DFT results

Q: What does r²SCAN ΔSCF on r²SCAN+rVV10 geometries give for a C atom (in CH3; bonded to 3 H, and to 2 Mo of the surface) of reacted InMe3 (split into CH3In (on Mo) and 2 × CH3 (on Mo)) on O(2×1)/Mo(110) with threefold-hollow adsorption at θ_O = 0.5 (surface coverage 0.89 nm⁻²) (remark: its lab check passed, but had no case like this; other products may be lower)?
A: The C 1s binding energy (referenced to the Fermi level, calibrated to one measured line) is 283.46 eV.

Task: estimate the r²SCAN+rVV10 result for the etch step (*O)2SiF2 + CH3F(g) → (*O)SiF3 + *OCH3 (CH3F breaking the Si-O back bond) on α-quartz SiO2(0001) with 9.7 geminal silanols per nm² (1.44 nm² cell) (remark: not checked against measurements).
Answer: initial-state adsorption energy Ead (negative for binding) -0.44 eV, reaction energy ΔEr (product relative to isolated reactants) 1.34 eV and product energy relative to the separated reactants at the best site found 0.46 eV

Task: estimate the DD-RSH-CAM result for a Cr interstitial in β-Ga2O3.
Answer: Cr–O nearest-neighbour bond length for charge +5 1.93 Å, Cr–O nearest-neighbour bond length for charge +4 1.76 Å, Cr–O nearest-neighbour bond length for charge +3 1.89 Å, Cr–O nearest-neighbour bond length for charge +2 1.88 Å, Cr–O nearest-neighbour bond length for charge +1 1.89 Å and Cr–O nearest-neighbour bond length for charge 0 1.96 Å

Q: What does LC-ωPBE-D3(BJ)/SMD//B3LYP-D4 give for the reaction in water of the H2PO4⁻ anion with the silicon nitride model compound Si(OH)3-NH2 to break the Si–N bond (3 added explicit waters, c(etchant) = 1 mol/L, along the associative path) (remark: this method missed its lab check)?
A: The Gibbs free energy of the reactant complex relative to the separated reactants at 25 °C is 7.5 kJ mol⁻¹, the first transition-state free energy referenced to the reactants at infinite separation (silicon–oxygen bond formation, 25 °C) is 20.9 kJ mol⁻¹, the Gibbs free energy change for forming the intermediate adduct from the separated reactants at 25 °C is -38.5 kJ mol⁻¹, the ΔG of TS2 vs. separated reactants (Si–N cleavage, 25 °C) is -5.0 kJ mol⁻¹ and the Gibbs free energy of the product complex relative to the separated reactants at 25 °C is -54.4 kJ mol⁻¹.

Task: estimate the ωB97M-V/SMD//B3LYP-D4 result for the third transition state in the aqueous cleavage of the Si-O bond of Si((CH2)3NH2)(OH)2-OSiH3 (a cluster model of a low-k film or a silane's monolayer) by water (3 further explicit waters, in pure water, associative path; at this point: Si-O breaks).
Answer: Si(central)–O(leaving) Wiberg index 0.23, net atomic charge of the silicon centre from intrinsic atomic orbitals 1.78 e and leaving O atom charge (IAO) -1.06 e

Task: estimate the DFT-r2SCAN result for interstitial Ar in 4H-SiC [P63mc] (remark: the spin is unsure; a lower state may be missing).
Answer: number of unpaired spins in charge state +2 0.0, number of unpaired spins in charge state +1 1, number of unpaired spins in charge state 0 0.0 and Ar local moment for q = +1 (PAW sphere) 0.07 μ_B

Task: estimate the r²SCAN+rVV10 result for a reorganized amorphous InGaZnO4 surface with OH termination after HF adsorption to a coverage of 6.9 nm⁻² (periodic surface cell, 1.16 nm² in area) (remark: a rebuilt layer, which a real surface needn't reach; from a provisional projection; one patch of a glass that a learned potential made).
Answer: average ICOHP of the H-O bonds for added H coordinated to 1 O -9.17 eV and mean ICOBI per H–O bond, added H with 1 O neighbours 0.73

Task: estimate the DFT-HSE06 result for V_O defect in the interface region of a-SiO2 on a-InGaZnO4, interface model 2 (interface 1, depth 1.2 Å into a-InGaZnO4, CN(In) = 1, CN(Zn) = 2) (remark: one site in one model; this method missed its lab check).
Answer: a_iso (67Zn, atom with the most spin, q = +1) 386.2 MHz

Task: estimate the HISS result for the O2 interstitial in amorphous Ga-Zn oxide with a cation ratio of Ga:Zn = 1:1 (void-adjacent site where it sits as triplet O2 in charge state 0, neither O bonded to a metal, EF at the CBM, relative to O2 gas) (remark: a learned potential made the glass; not checked against measurements, and a related check on crystals missed; without dispersion; one site in one model).
Answer: formation energy at charge 0 1.03 eV and formation energy at charge -1 0.00 eV

Q: What does ωB97X-D3(BJ) give for gaseous SbH2Cl⁺ (doublet, rearranged, cation of: chlorodihydridoantimony)?
A: The highest Hirshfeld spin population among the hydrogen atoms is 0.02 and the Hirshfeld ρs(Cl) is 0.04.

Q: What does B2GP-PLYP-D3(BJ)//ωB97X-D3(BJ) give for gaseous MoCl3(NCMe)2 (name: bis(acetonitrile)trichloromolybdenum) (remark: not checked against measurements)?
A: The vertical IP is 6.47 eV, the adiabatic IE is 5.91 eV, the VEA is 0.76 eV, the adiabatic electron affinity (anion is a weakly bound complex of fragments) is 1.63 eV and the VDE of the anion (dissociated into weakly bound fragments) is 3.02 eV.

Q: What does ωB97M-V//ωB97X-D3(BJ) give for the gas-phase dissociation SnMe3(SiH3)⁺ → SnMe3⁺ + SiH3 (remark: not checked against measurements)?
A: The E_diss at 0 K is 0.82 eV.

Q: What does a collision-limit estimate on ωB97M(2)//PBE0-D3(BJ) give for the gas-phase reaction MoO2Cl2(thf) → MoO2Cl2 + THF (thf: tetrahydrofuran) (remark: not checked against measurements; at the collision or kT/h limit)?
A: The log₁₀ of the upper-bound high-pressure-limit rate coefficient in s⁻¹ at 300 °C is 13.1.

Q: What does DFT-HSE06 give for an Al interstitial in hafnon (HfSiO4) (lowest-energy state along the hop path) (remark: not checked against measurements)?
A: The relaxation volume ΔV_rel of the +3 charge state, Fermi energy at the valence band edge is 9.0 Å³ and the Ω_rel for q = +3 with EF at the conduction-band minimum is 20.8 Å³.

Q: What does ωB97M-V//PBE0-D3(BJ) give for the gas-phase reaction GaH2(nPr) → GaH3 + propene (remark: not checked against measurements)?
A: The ΔH_rxn at 298 K is 101.0 kJ mol⁻¹, the Gibbs free energy change of the reaction at 298 K and 1 bar is 60 kJ mol⁻¹, the Gibbs free energy change of the reaction at 500 K and 1 bar is 31 kJ mol⁻¹ and the Gibbs free energy change of the reaction at 700 K and 1 bar is 3 kJ mol⁻¹.

Q: What does r²SCAN+rVV10 give for Ti(OiPr)4 adsorbed on bare anatase TiO2(101) (molecular adsorbate, areal density 0.52 nm⁻²) (remark: at best metastable, as a reacted form is lower in r2SCAN+rVV10)?
A: The shortest bond from adsorbate Ti to surface O is 2.07 Å, the shortest bond from adsorbate O to surface Ti is 2.02 Å, the largest Ti-O bond length change, adsorbed minus free molecule is 0.205 Å, the largest C-O bond length change, adsorbed minus free molecule is 0.049 Å and the maximum change in C–C bond length upon adsorption is -0.011 Å.

Task: estimate the DLPNO-CCSD(T)/CBS//B3LYP-D4 plus ωB97M-V/SMD solvation result for the aqueous cleavage of the B-N bond of B(OH)2-NHBH2 (a cluster model of boron nitride) by OH⁻ (3 added explicit waters, c(etchant) = 1 mol/L, along the associative path) (remark: this method missed its lab check).
Answer: Gibbs free energy of the reactant complex relative to the separated reactants at 25 °C 3.8 kJ mol⁻¹, Gibbs free energy difference ΔG at 25 °C of transition state 1 (B-O formation accompanied by H transfer) with respect to the sum of the isolated reactants 50.6 kJ mol⁻¹, Gibbs free energy change for forming the intermediate adduct from the separated reactants at 25 °C -8.8 kJ mol⁻¹, Gibbs energy of the B–N cleavage/H-transfer transition state TS2 at 25 °C relative to the reactants at infinite separation 78.7 kJ mol⁻¹ and Gibbs free energy of the product complex relative to the separated reactants at 25 °C -34.9 kJ mol⁻¹

Q: What does transition-state theory on CCSD(T)//ωB97M-V give for the gas-phase reaction InBr3 + HF → InFBr2 + HBr (remark: not checked against measurements; the saddle lies below the separated products; a lower saddle may have been missed; the barrier from the reactants' complex may be much higher)?
A: The lg(k′/s⁻¹) at 200 °C and 100 Pa coreactant partial pressure, pseudo-first-order is -0.9, the lg(k′/s⁻¹) at 300 °C and 100 Pa coreactant partial pressure, pseudo-first-order is 0.1 and the lg(k′/s⁻¹) at 400 °C and 100 Pa coreactant partial pressure, pseudo-first-order is 0.6.

Q: What does ωB97M-V//PBE0-D3(BJ) give for gaseous MoO2Cl?
A: The ground-state spin multiplicity is 2.

Task: estimate the ωB97X-D3(BJ) result for gaseous HfCpF3⁻ (doublet, anion of: (cyclopentadienyl)trifluorohafnium) (remark: the ion is at best metastable).
Answer: lowest Hirshfeld spin population on a single F atom 0.02 and highest Hirshfeld spin population among the fluorine atoms 0.03

Q: What does ωB97M-V//PBE0-D3(BJ) give for the gas-phase reaction Cu(acac)(PF3) → Cu(acac) + PF3 (acac: acetylacetonato) (remark: this method missed its lab check)?
A: The bond-breaking enthalpy at 298 K is 127.6 kJ mol⁻¹, the Gibbs free energy change of the reaction at 298 K and 1 bar is 84 kJ mol⁻¹, the Gibbs free energy change of the reaction at 500 K and 1 bar is 51 kJ mol⁻¹ and the Gibbs free energy change of the reaction at 700 K and 1 bar is 20 kJ mol⁻¹.

Task: estimate the scalar-relativistic r²SCAN result for an isolated neutral Mn–Hg atom pair (lowest-energy spin-unrestricted solution found).
Answer: ⟨S²⟩ value at R = 0.3 Å 0.75, ⟨S²⟩ value at R = 0.35 Å 0.75, ⟨S²⟩ value at R = 0.4 Å 0.76, ⟨S²⟩ value at R = 0.45 Å 0.76, ⟨S²⟩ value at R = 0.5 Å 0.76 and ⟨S²⟩ value at R = 0.6 Å 3.76

Task: estimate the optB88-vdW//rev-vdW-DF2 result for CHCHC* dissociation to CCHC* + H* at the (0001) surface of cobalt (remark: not checked against measurements).
Answer: ΔE of reaction with adsorbates at infinite separation 0.15 eV

Task: estimate the ωB97M-V//r²SCAN+rVV10 result for the ligand transfer F* + Si(CH3)4 → CH3* + SiF(CH3)3, which hands CH3 to a top Al atom (originally bonded to 2 O and 2 F) on amorphous Al2O3 with 7.2 F per nm² (1.11 nm² cell) (remark: r2SCAN+rVV10 missed its lab check on barriers; a higher saddle may lie on the way; one patch of a glass that a learned potential made; the surface is metastable, as it has a lower form).
Answer: reaction barrier with respect to the adsorbed reactant 1.44 eV, apparent activation barrier relative to the separated reactants 0.89 eV, energy barrier of the back reaction from the adsorbed products 1.03 eV and overall barrier including desorption (largest rise from any state to a later one) 1.44 eV

Task: estimate the ωB97M-V//ωB97X-D3(BJ) result for the gas-phase DEA reaction GaF2I + e⁻ → GaFI + F⁻ (remark: not checked against measurements).
Answer: thermochemical threshold at 0 K 1.70 eV

Q: What does B2GP-PLYP-D3(BJ)//ωB97X-D3(BJ) give for the reaction RuO4(g) + e⁻ → RuO3⁺(g) + O⁻(g) + e⁻ (remark: not checked against measurements; the double hybrid and the other functionals disagree; spin-contaminated)?
A: The thermochemical threshold at 0 K is 15.98 eV.

Task: estimate the LAK on r²SCAN geometries result for an In atom (bonded to 5 O; 3.19 Å from the defect) at an O vacancy holding one H (charge -1; as H on metal; the missing O was bonded to 2 In and 1 Ga; nearest metals Ga at 1.7 Å, In at 2.1 Å, Zn at 2.7 Å, In at 3.4 Å and Zn at 3.5 Å) in amorphous In-Ga-Zn oxide (In:Ga:Zn = 4:2:3) (remark: such values missed their lab check, which had only other elements; a learned potential made the glass; it may ionize in a larger cell; metals trap two of the electrons, and in HSE06 such forms are almost never as stable as charge +1; includes a lasting rearrangement of the glass).
Answer: QCC C_Q for In-115 214 MHz

Q: What does rev-vdW-DF2 on r²SCAN+rVV10 geometries give for 1T-ZrS2 monolayer, free-standing, with one top-side S point vacancy and one Zn atom (remark: not checked against measurements; assumes that the spin changes freely)?
A: The penetration barrier from above, relative to the landing site is 1.85 eV and the Ea for penetration of the sheet from below, from the landing site is 0.58 eV.

Q: What does r²SCAN+rVV10 give for RuCp2 adsorbed on TiN(111), with a full layer of O in the places of the next N (coverage 1.08 per nm², intact) (remark: an idealized termination; a bond of the surface opens)?
A: The shortest bond from adsorbate Ru to surface Ti is 2.83 Å, the largest Ru-C bond length change, adsorbed minus free molecule is 0.050 Å and the maximum change in C–C bond length upon adsorption is 0.010 Å.

Task: estimate the rev-vdW-DF2 on r²SCAN+rVV10 geometries result for one HCl molecule in amorphous SiO2 (OH/Si = 1/6, modeled as Si36O75H6) (lowest-energy solute site in one amorphous cell, centred 2.79 Å from the nearest atom of the solute-free host, minimum solute–host separation r(H–O) = 1.69 Å) (remark: not checked against measurements; the glass is a bond-switching model).
Answer: solution energy (relative to the free gas, negative if bound) -0.35 eV

Task: estimate the r²SCAN+rVV10//rev-vdW-DF2 result for cyclo[C(CH2CH3)(SiCl2)CHCHCHCH]* → EtCp* + SiCl2* on Si-terminated CoSi2(111) (remark: not checked against measurements).
Answer: ΔE of reaction with adsorbates at infinite separation -0.22 eV

Q: What does RPBE give for a Ti dopant on a Ni site in cubic NiSi2 [Fm-3m, #225] (remark: not checked against measurements; the real crystal may never be dilute in its defects)?
A: The defect formation energy relative to the lowest-energy Ti site at the Ni-rich limit where a native defect becomes spontaneous is 1.57 eV, the defect formation energy relative to the lowest-energy Ti site at the Si-rich limit where a native defect becomes spontaneous is 0.17 eV and the formation energy relative to the most stable Ti site, at the midpoint of the chemical potential range is 0.82 eV.